Simulation summary

Boltzmann equation in r2SCAN run on tetragonal AgCu2AsTe4 [I-42m, No. 121] finished: wave-like tunneling fraction of the lattice thermal conductivity at 300 K from the Boltzmann transport equation with r2SCAN = 3.85 %, mean phonon Γ/ω (r2SCAN, 300 K) = 2.4 %